We ran r2SCAN+rVV10 on the reaction O-SiMe2(NMe2)* + H2O + H2O → O-SiMe2(OH)* + HNMe2 + H2O (co-reactant's ligand exchange; following O-H* + SiMe2(NMe2)2 → O-SiMe2(NMe2)* + HNMe2; the grafted Si is bonded to one O of the surface) on hydroxylated α-cristobalite SiO2(101) with 4.9 single silanols per nm² (1.63 nm² surface cell) (remark: not checked against measurements) and found that its co-adsorption energy of both molecules before reaction (negative if bound) is -0.84 eV, its reaction energy (from the separated reactants to the separated products) is -0.28 eV, its reaction energy (from the separated reactants to the separated products, at the best site found) is -0.47 eV, its reaction energy (from the separated reactants to the adsorbed products, before desorption) is -1.26 eV and its desorption energy of both gaseous products is 0.98 eV. We ran r2SCAN+rVV10 on the reaction Si-H* + Si2H6 → Si-SiH3* + SiH4 on Si(110) at 1 ML H coverage (one H on every top-layer Si) (1.25 nm² supercell) and found that its H-Si distance at the transition state (a bond that the reaction forms) is 1.92 Å, its Si-Si distance at the transition state (a bond that the reaction forms) is 2.53 Å, its Si-H distance at the transition state (a bond that the reaction breaks) is 1.88 Å, its Si-Si distance at the transition state (a bond that the reaction breaks) is 2.45 Å, its lower bound on the transition state's imaginary frequency is 804 cm-1 and its zero-point correction to the transition-state energy (relative to the separated reactants) is -0.02 eV. We ran r2SCAN + Boltzmann transport on fcc Cu(110) with one adsorbed Cl atom per cell (108 Å² surface cell) (remark: this method missed its lab check) and found that its diffuseness 1 - p of electron scattering (share of drift momentum lost, 0 if specular) is 0.190, its added resistivity times thickness per surface of a thick film (averaged over current directions) is 2.50 μΩ cm nm, its added resistivity times thickness per surface of a thick film (current along [1-10]) is 1.71 μΩ cm nm, its added resistivity times thickness per surface of a thick film (current along [001]) is 3.28 μΩ cm nm, its diffuse-scattering cross-section per defect is 8.7 Å² and its rise in resistivity times thickness over the clean surface's, scaled to one defect per nm² is 1.14 μΩ cm nm. When the aqueous reaction in which H2O2 oxidizes SiH2F-H at its Si–H bond (stepwise oxidative pathway, 1 M etchant, 3 added explicit waters) is calculated with DLPNO-CCSD(T)/CBS//B3LYP-D4 plus ωB97M-V/SMD solvation (remark: this method missed its lab check; the change with temperature is unreliable), the log10 of the Eyring rate per bond in s⁻¹ (80 °C, 1 mol/L of etchant) is -4.1.